Calculated properties

With a mean-field microkinetic model on rev-vdW-DF2 (worse than guessing on published processes), we obtain for thermal ALD of Cu on Cu(111) from [CuI]3, then O2 (doses: 10 Pa for 2 s then 100 Pa for 10 s, with 5 s purges) (remark: this model missed its lab check; the growth of metal is probably false, as such processes give oxides; growth may be false or begin too cold, as the functionals may put it too far downhill; saturation is unsure, as dense layers rebuild the surface; no growth of Cu, with solid CuO favoured; growth may be false, as a reactant would probably just condense) a net growth per cycle of copper at a deposition temperature of 100 °C of 0.00 atoms/nm².